Calculated properties

| Crystal | System | Theory | Remark | IAO partial charge on Al in the ground state [e] |
|---|---|---|---|---|
| a-Al2O3-coated a-SiO2 | Al atom (bonded to 4 O at 1.75 to 1.94 Å and 1 Al at 2.67 Å; 2.7 Å from the defect's centre; 5.3 Å into the amorphous Al2O3 from the interface) at an O vacancy (charge -2; 5.2 Å into the amorphous Al2O3 from the interface) in a stack | HSE06 | one small model of the interface | 1.02 |